Task: estimate the r2SCAN result for an In atom (bonded to 5 O; to 6 O without the defect; 2.58 Å from the defect) at an O vacancy holding two H (charge 0; as two H on metals; the missing O was bonded to 4 In; nearest metals In at 2.2 Å, In at 2.3 Å, In at 2.4 Å, In at 2.8 Å and Zn at 3.0 Å) in non-crystalline In–Ga–Zn oxide with [In]:[Ga]:[Zn] = 2:1:3 (remark: not checked against measurements; a learned potential made the glass; with the core hole its sign may differ).
Answer: initial-state In 1s binding-energy shift (relative to its element's mean in the defect-free film) 0.38 eV and initial-state In 1s binding-energy shift (relative to the same atom without the defect) 0.39 eV

Task: estimate the r2SCAN result for an In atom (bonded to 6 O; 2.44 Å from the defect) at interstitial H (charge -1; as a hydroxyl; nearest metals In at 2.4 Å, In at 2.6 Å, In at 2.8 Å, In at 2.8 Å and In at 3.5 Å) in amorphous In-Ga-O with In:Ga = 3:1 (remark: not checked against measurements; a learned potential made the glass; it may ionize in a larger cell; metals trap two of the electrons, and in HSE06 such forms are almost never as stable as charge +1; includes a lasting rearrangement of the glass; without the cell's charged background, about 0.2 eV higher per unit of positive charge; with the core hole its sign may differ).
Answer: initial-state In 1s binding-energy shift (relative to its element's mean in the defect-free film) -0.18 eV and initial-state In 1s binding-energy shift (relative to the same atom without the defect) -0.37 eV

Task: estimate the r2SCAN result for an In atom (bonded to 5 O; 3.79 Å from the defect) at an O vacancy holding one H (charge -1; as H on metal; the missing O was bonded to 1 In and 2 Zn; nearest metals Zn at 1.7 Å, Zn at 1.9 Å, In at 2.1 Å, Zn at 3.3 Å and Zn at 3.5 Å) in amorphous In-Zn-O with In:Zn = 1:1 (remark: not checked against measurements; a learned potential made the glass; it may ionize in a larger cell; metals trap two of the electrons, and in HSE06 such forms are almost never as stable as charge +1; without the cell's charged background, about 0.2 eV higher per unit of positive charge; with the core hole its sign may differ).
Answer: initial-state In 1s binding-energy shift (relative to its element's mean in the defect-free film) 0.19 eV and initial-state In 1s binding-energy shift (relative to the same atom without the defect) 0.04 eV

Q: What does r2SCAN give for an In atom (bonded to 5 O; 3.00 Å from the defect) at interstitial H (charge -1; as a hydroxyl; nearest metals Ga at 2.5 Å, Ga at 2.5 Å, Ga at 2.8 Å, In at 2.8 Å and In at 3.0 Å) in non-crystalline In–Ga–Zn oxide with [In]:[Ga]:[Zn] = 1:2:1 (remark: not checked against measurements; a learned potential made the glass; it may ionize in a larger cell; metals trap two of the electrons, and in HSE06 such forms are almost never as stable as charge +1; includes a lasting rearrangement of the glass; without the cell's charged background, about 0.2 eV higher per unit of positive charge; with the core hole its sign may differ)?
A: The initial-state In 1s binding-energy shift (relative to its element's mean in the defect-free film) is 0.67 eV and the initial-state In 1s binding-energy shift (relative to the same atom without the defect) is -0.02 eV.

Q: What does r2SCAN give for an In atom (bonded to 6 O; to 5 O without the defect; 2.69 Å from the defect) at interstitial H (charge -1; as a hydroxyl; nearest metals In at 2.5 Å, In at 2.6 Å, In at 2.7 Å, In at 2.7 Å and In at 3.0 Å) in amorphous In-Ga-Zn oxide (In:Ga:Zn = 10:1:1) (remark: not checked against measurements; a learned potential made the glass; it may ionize in a larger cell; metals trap two of the electrons, and in HSE06 such forms are almost never as stable as charge +1; includes a lasting rearrangement of the glass; without the cell's charged background, about 0.2 eV higher per unit of positive charge; with the core hole its sign may differ)?
A: The initial-state In 1s binding-energy shift (relative to its element's mean in the defect-free film) is 0.02 eV and the initial-state In 1s binding-energy shift (relative to the same atom without the defect) is 0.18 eV.

Task: estimate the r2SCAN result for an In atom (bonded to 4 O; to 6 O without the defect; 2.62 Å from the defect) at an O vacancy holding one H (charge +1; as H on metal; the missing O was bonded to 4 In; nearest metals In at 2.1 Å, In at 2.3 Å, In at 2.5 Å, In at 2.6 Å and Ga at 3.3 Å) in non-crystalline In–Ga–Zn oxide with [In]:[Ga]:[Zn] = 4:1:1 (remark: not checked against measurements; a learned potential made the glass; without the cell's charged background, about 0.2 eV higher per unit of positive charge; with the core hole its sign may differ).
Answer: initial-state In 1s binding-energy shift (relative to its element's mean in the defect-free film) 0.16 eV and initial-state In 1s binding-energy shift (relative to the same atom without the defect) 0.39 eV

Task: estimate the r2SCAN result for an In atom (bonded to 5 O; 2.99 Å from the defect) at interstitial H (charge -1; as a hydroxyl; nearest metals Zn at 2.6 Å, In at 2.7 Å, In at 3.0 Å, In at 3.1 Å and In at 3.1 Å) in amorphous In-Ga-Zn oxide (In:Ga:Zn = 2:1:1) (remark: not checked against measurements; a learned potential made the glass; metals trap two of the electrons, and in HSE06 such forms are almost never as stable as charge +1; includes a lasting rearrangement of the glass; without the cell's charged background, about 0.2 eV higher per unit of positive charge; with the core hole its sign may differ).
Answer: initial-state In 1s binding-energy shift (relative to its element's mean in the defect-free film) -0.07 eV and initial-state In 1s binding-energy shift (relative to the same atom without the defect) 0.03 eV

Q: What does r2SCAN give for an In atom (bonded to 5 O; 3.70 Å from the defect) at interstitial H (charge -1; as a hydroxyl; nearest metals Ga at 2.5 Å, In at 2.6 Å, In at 2.7 Å, Ga at 2.8 Å and In at 3.5 Å) in amorphous In-Ga-O with In:Ga = 2:1 (remark: not checked against measurements; a learned potential made the glass; it may ionize in a larger cell; metals trap two of the electrons, and in HSE06 such forms are almost never as stable as charge +1; without the cell's charged background, about 0.2 eV higher per unit of positive charge; with the core hole its sign may differ)?
A: The initial-state In 1s binding-energy shift (relative to its element's mean in the defect-free film) is -0.25 eV and the initial-state In 1s binding-energy shift (relative to the same atom without the defect) is 0.18 eV.

Task: estimate the r2SCAN result for an In atom (bonded to 5 O; 3.59 Å from the defect) at an O vacancy (charge 0; the missing O was bonded to 1 Ga and 3 Zn; nearest metals Zn at 1.2 Å, Ga at 1.9 Å, Zn at 2.3 Å, Zn at 2.6 Å and Zn at 3.6 Å) in non-crystalline In–Ga–Zn oxide with [In]:[Ga]:[Zn] = 2:1:2 (remark: not checked against measurements; a learned potential made the glass; with the core hole its sign may differ).
Answer: initial-state In 1s binding-energy shift (relative to its element's mean in the defect-free film) 0.14 eV and initial-state In 1s binding-energy shift (relative to the same atom without the defect) -0.10 eV

Task: estimate the r2SCAN result for an In atom (bonded to 4 O; to 5 O without the defect; 2.24 Å from the defect) at an O vacancy (charge 0; the missing O was bonded to 2 In and 1 Ga; nearest metals In at 1.6 Å, Ga at 1.7 Å, In at 2.2 Å, In at 3.1 Å and Zn at 3.5 Å) in non-crystalline In–Ga–Zn oxide with [In]:[Ga]:[Zn] = 3:1:1 (remark: not checked against measurements; a learned potential made the glass; with the core hole its sign may differ).
Answer: initial-state In 1s binding-energy shift (relative to its element's mean in the defect-free film) 0.56 eV and initial-state In 1s binding-energy shift (relative to the same atom without the defect) 0.38 eV

Task: estimate the r2SCAN result for an In atom (bonded to 6 O; 3.01 Å from the defect) at interstitial H (charge +1; as a hydroxyl; nearest metals Ga at 2.4 Å, In at 2.8 Å, Ga at 2.8 Å, In at 3.0 Å and Ga at 3.1 Å) in amorphous In-Ga-O with In:Ga = 1:2 (remark: not checked against measurements; a learned potential made the glass; without the cell's charged background, about 0.2 eV higher per unit of positive charge; with the core hole its sign may differ).
Answer: initial-state In 1s binding-energy shift (relative to its element's mean in the defect-free film) 0.21 eV and initial-state In 1s binding-energy shift (relative to the same atom without the defect) 0.25 eV

Q: What does r2SCAN give for an In atom (bonded to 6 O; 3.31 Å from the defect) at interstitial H (charge -1; as a hydroxyl; nearest metals Zn at 2.2 Å, In at 2.3 Å, In at 2.4 Å, In at 2.6 Å and Zn at 2.7 Å) in amorphous In-Zn-O with In:Zn = 2:1 (remark: not checked against measurements; a learned potential made the glass; it may ionize in a larger cell; metals trap two of the electrons, and in HSE06 such forms are almost never as stable as charge +1; includes a lasting rearrangement of the glass; without the cell's charged background, about 0.2 eV higher per unit of positive charge; with the core hole its sign may differ)?
A: The initial-state In 1s binding-energy shift (relative to its element's mean in the defect-free film) is -0.41 eV and the initial-state In 1s binding-energy shift (relative to the same atom without the defect) is 0.04 eV.